Simulation summary

A Zn atom (bonded to 4 O; 3.97 Å from the defect) at an O vacancy holding two H (charge 0; as two H on metals; the missing O was bonded to 1 In, 1 Ga and 1 Zn; nearest metals Ga at 1.9 Å, Zn at 2.3 Å, In at 2.5 Å, Ga at 2.8 Å and Ga at 3.1 Å) in InGaZnO4 in the amorphous state was studied in LAK on r²SCAN geometries (remark: such values missed their lab check; a learned potential made the glass; includes a lasting rearrangement of the glass), where its ⁶⁷Zn quadrupolar coupling constant C_Q equals 23.0 MHz.